PBE gives C54 titanium disilicide (Fddd, No. 70) (at p = 2.5 GPa) an electronic DOS in a window of about ±0.2 eV centered on the Fermi energy of 0.367 states/eV per atom.
PBE+D3(BJ) predicts that In3AlNSb3 (Pmm2) (-0.5% biaxial strain in the (001) plane) has an electronic DOS in a window of about ±0.2 eV centered on the Fermi energy of 0.219 states/eV per atom, an E_strain of 0.404 meV per atom and a ⟨σ∥⟩ (tension positive) of -0.314 GPa.
PBE predicts that Zr3Hf3O2 (C2, No. 5) (ε_biax = +2% in the (001) plane) has an electronic DOS in a window of about ±0.2 eV centered on the Fermi energy of 0.645 states/eV per atom, an E_strain of 11.36 meV per atom and a ⟨σ∥⟩ (tension positive) of 4.997 GPa.
PBEsol predicts that molybdenum monoboride (MoB) (I4_1/amd, No. 141) (biaxially strained by +3% in the (100) plane, cell otherwise fixed) has an electronic DOS in a window of about ±0.2 eV centered on the Fermi energy of 0.370 states/eV per atom, an E_strain of 41.09 meV per atom and a ⟨σ∥⟩ (tension positive) of 20.17 GPa.